We ran r²SCAN ΔSCF on the metal atom (of those within 4 Å) whose 1s level changes most at interstitial H (charge +1) in low-density amorphous InGaZnO$_4$ (5.53 g/cm³) (remark: not checked against measurements; a learned potential made the glass; without the cell's charged background, about 0.2 eV higher per unit of positive charge; some sites aren't minima in HSE06; some sites include a lasting rearrangement of the glass) and found that its average Zn 2p chemical shift at 11 zinc sites from the mean zinc binding energy in the defect-free film is 0.30 eV, its lowest shift in Zn 2p core-electron binding energy (ΔCEBE) among 11 zinc sites, measured from the zinc mean in the defect-free film is -0.25 eV and its Zn 2p binding energy minus its mean over Zn atoms in the defect-free film, highest of 11 sites where the atom in question is Zn is 0.64 eV.
When a Zn atom (neighbours O at 1.91, 1.93, 2.06 and 2.11 Å; nearest metal Zn at 2.74 Å; 3.86 Å from the defect) at an O vacancy (charge +2; the missing O was bonded to 1 Ga and 2 Zn; nearest metals Ga at 1.9 Å, Zn at 2.9 Å, Ga at 2.9 Å, Zn at 3.0 Å and Zn at 3.1 Å) in gallium zinc oxide (amorphous, 2 Ga per 1 Zn) is calculated with HSE06 ΔSCF on r²SCAN geometries (remark: not checked against measurements; a learned potential made the glass; without the cell's charged background, about 0.2 eV higher per unit of positive charge), the Zn 2p BE shift vs. mean Zn BE of the defect-free film is 0.20 eV.
We ran LAK ΔSCF on r²SCAN geometries on a Zn atom (neighbours O at 1.94, 1.95 and 1.96 Å; H at 1.69 Å; nearest metal In at 2.90 Å; 1.69 Å from the defect) at an O vacancy holding one H (charge +1; as H on metal; the missing O was bonded to 3 In and 1 Zn; nearest metals Zn at 1.8 Å, In at 2.2 Å, In at 2.4 Å, In at 2.6 Å and In at 3.2 Å) in amorphous In-Ga-Zn oxide (In:Ga:Zn = 2:1:2) (remark: not checked against measurements; a learned potential made the glass; without the cell's charged background, about 0.2 eV higher per unit of positive charge) and found that its Zn 2p BE shift vs. mean Zn BE of the defect-free film is 0.02 eV.
When a Zn atom (neighbours O at 1.91, 1.92 and 2.02 Å; H at 1.87 Å; nearest metal Ga at 2.96 Å; 1.87 Å from the defect) at interstitial H (charge -1; as H on metal; nearest metals Zn at 1.9 Å, In at 1.9 Å, Ga at 2.6 Å, In at 2.8 Å and Zn at 2.8 Å) in amorphous In-Ga-Zn oxide (In:Ga:Zn = 1:3:2) is calculated with LAK ΔSCF on r²SCAN geometries (remark: not checked against measurements; a learned potential made the glass; usually not the lowest form at this charge; includes a lasting rearrangement of the glass; without the cell's charged background, about 0.2 eV higher per unit of positive charge), the Zn 2p BE shift vs. mean Zn BE of the defect-free film is 0.09 eV.
When a Zn atom (neighbours O at 1.90, 1.94, 1.97 and 2.01 Å; nearest metal Ga at 2.67 Å; 2.49 Å from the defect) at interstitial H (charge +1; as a hydroxyl; nearest metals Zn at 2.3 Å, Zn at 2.5 Å, In at 2.7 Å, Ga at 2.9 Å and Ga at 3.0 Å) in amorphous InGaZnO_x (In/Ga/Zn molar ratio 2/2/1) is calculated with HSE06 ΔSCF on r²SCAN geometries (remark: not checked against measurements; a learned potential made the glass; includes a lasting rearrangement of the glass; without the cell's charged background, about 0.2 eV higher per unit of positive charge), the Zn 2p BE shift vs. mean Zn BE of the defect-free film is 0.34 eV.
We ran LAK ΔSCF on r²SCAN geometries on a Zn atom (neighbours O at 1.88, 1.92 and 1.95 Å; H at 1.67 Å; nearest metal Zn at 2.96 Å; 1.67 Å from the defect) at interstitial H (charge -1; as H on metal; nearest metals Zn at 1.7 Å, In at 1.8 Å, In at 3.1 Å, Zn at 3.1 Å and In at 3.3 Å) in indium zinc oxide (amorphous, 1 In per 1 Zn) (remark: not checked against measurements; a learned potential made the glass; usually not the lowest form at this charge; includes a lasting rearrangement of the glass; without the cell's charged background, about 0.2 eV higher per unit of positive charge) and found that its Zn 2p BE shift vs. mean Zn BE of the defect-free film is -0.32 eV.
We ran r²SCAN ΔSCF on a Zn atom (neighbours O at 1.92, 1.97 and 1.98 Å; H at 1.68 Å; nearest metal Ga at 3.04 Å; 1.68 Å from the defect) at interstitial H (charge -1; as H on metal; nearest metals Zn at 1.7 Å, In at 2.0 Å, In at 2.6 Å, Zn at 3.0 Å and Ga at 3.1 Å) in amorphous InGaZnO_x (In/Ga/Zn molar ratio 1/2/1) (remark: not checked against measurements; a learned potential made the glass; usually not the lowest form at this charge; without the cell's charged background, about 0.2 eV higher per unit of positive charge) and found that its Zn 2p BE shift vs. mean Zn BE of the defect-free film is 0.08 eV.
When Se on O's site in wurtzite ZnO (P63mc) (charge 0, atom: Zn with 3 O at 1.96 to 1.97 Å and 1 Se at 2.33 Å, 2.3 Å from the defect) is calculated with r²SCAN ΔSCF (remark: such values missed their lab check, which had only other elements), the ΔBE(Zn 2p) vs. defect-free bulk is 0.15 eV, the initial-state contribution to the Zn 2p core-level shift relative to the perfect crystal is 0.52 eV and the core-hole screening component of the zinc 2p XPS chemical shift vs. the defect-free crystal is -0.37 eV.
When a Zn atom (neighbours O at 2.03, 2.08, 2.18 and 2.20 Å; H at 1.68 Å; nearest metal Zn at 2.94 Å; 1.68 Å from the defect) at interstitial H (charge -1; as H on metal; nearest metals Zn at 1.7 Å, In at 2.1 Å, Zn at 2.3 Å, Ga at 2.6 Å and In at 3.2 Å) in amorphous In-Ga-Zn oxide (In:Ga:Zn = 1:1:2) is calculated with HSE06 ΔSCF on r²SCAN geometries (remark: not checked against measurements; a learned potential made the glass; usually not the lowest form at this charge; without the cell's charged background, about 0.2 eV higher per unit of positive charge), the Zn 2p BE shift vs. mean Zn BE of the defect-free film is -0.30 eV.
When a Zn atom (neighbours O at 1.92, 1.93 and 1.96 Å; H at 1.64 Å; nearest metal Ga at 2.99 Å; 1.64 Å from the defect) at interstitial H (charge -1; as H on metal; nearest metals Zn at 1.6 Å, In at 1.8 Å, In at 3.2 Å, In at 3.4 Å and Ga at 3.5 Å) in amorphous In-Ga-Zn oxide (In:Ga:Zn = 2:1:1) is calculated with r²SCAN ΔSCF (remark: not checked against measurements; a learned potential made the glass; usually not the lowest form at this charge; includes a lasting rearrangement of the glass; without the cell's charged background, about 0.2 eV higher per unit of positive charge), the Zn 2p BE shift vs. mean Zn BE of the defect-free film is -0.29 eV.
We ran r²SCAN ΔSCF on HSE06 geometries on a Zn atom (bonded to 2 O at 1.91 to 1.98 Å and 1 In at 2.76 Å; 1.6 Å from the defect's centre; 3.3 Å into the amorphous InGa3Zn2O8 from the interface) at an O vacancy (charge 0; 2.5 Å into the amorphous InGa3Zn2O8 from the interface) in a stack of all-amorphous HfO$_2$-on-InGa$_3$Zn$_2$O$_8$ stack (remark: atoms' shifts narrowly missed their lab check; one small model of the interface) and found that its E$_B$ − ⟨E$_B$⟩ for Zn 2p (average taken inside the amorphous InGa$_3$Zn$_2$O$_8$ without the defect) is 0.22 eV.
We ran HSE06 ΔSCF on r²SCAN geometries on a Zn atom (neighbours O at 1.94, 1.97 and 2.03 Å; H at 1.67 Å; nearest metal Zn at 2.78 Å; 1.67 Å from the defect) at an O vacancy holding two H (charge +2; as one H on metal and a hydroxyl; the missing O was bonded to 4 Zn; nearest metals Zn at 2.0 Å, Zn at 2.3 Å, Zn at 2.3 Å, Zn at 2.3 Å and Zn at 3.5 Å) in amorphous InGaZnO_x (In/Ga/Zn molar ratio 1/1/4) (remark: not checked against measurements; a learned potential made the glass; without the cell's charged background, about 0.2 eV higher per unit of positive charge) and found that its Zn 2p BE shift vs. mean Zn BE of the defect-free film is 0.27 eV.
When a Zn atom (neighbours O at 2.04, 2.05, 2.05, 2.07 and 2.23 Å; nearest metal In at 3.20 Å) in amorphous In-Ga-Zn oxide (In:Ga:Zn = 5:1:3) (defect-free, quenched sample 2) is calculated with r²SCAN ΔSCF (remark: not checked against measurements; a learned potential made the glass), the Zn 2p BE shift vs. mean Zn BE of the defect-free film is -0.27 eV.
When a Zn atom (neighbours O at 1.92, 1.97, 2.03 and 2.44 Å; nearest metal Zn at 2.84 Å; 3.95 Å from the defect) at an O vacancy (charge +2; the missing O was bonded to 3 In and 1 Ga; nearest metals Ga at 1.6 Å, In at 2.1 Å, In at 2.5 Å, In at 2.8 Å and In at 3.3 Å) in amorphous InGaZnO_x (In/Ga/Zn molar ratio 4/1/1) is calculated with HSE06 ΔSCF on r²SCAN geometries (remark: not checked against measurements; a learned potential made the glass; without the cell's charged background, about 0.2 eV higher per unit of positive charge), the Zn 2p BE shift vs. mean Zn BE of the defect-free film is 0.29 eV.
When the Zn$_{\mathrm{Si}}$–As$_{\mathrm{Si}}$ pair in Si (charge -1, atom: Zn with 3 Si at 2.34 Å and 1 As at 2.46 Å, part of the defect) is calculated with HSE06 ΔSCF on r²SCAN geometries (remark: such values missed their lab check, which had only other elements; one k-point can split like atoms by about 0.3 eV), the Zn 2p XPS chemical shift vs. Zn on the Si site (q = -2) is 0.56 eV.
We ran LAK ΔSCF on r²SCAN geometries on a Zn atom (neighbours O at 1.91, 1.94 and 2.01 Å; H at 1.70 Å; nearest metal Zn at 2.97 Å; 1.7 Å from the defect) at interstitial H (charge -1; as H on metal; nearest metals Zn at 1.7 Å, In at 1.9 Å, Zn at 2.3 Å, In at 2.7 Å and In at 3.3 Å) in amorphous In-Ga-Zn oxide (In:Ga:Zn = 3:1:1) (remark: not checked against measurements; a learned potential made the glass; usually not the lowest form at this charge; includes a lasting rearrangement of the glass; without the cell's charged background, about 0.2 eV higher per unit of positive charge) and found that its Zn 2p BE shift vs. mean Zn BE of the defect-free film is -0.06 eV.